DFT results

1. VO(NO3)2 (I4/mcm): r²SCAN+U+rVV10 formation energy -0.86 eV/atom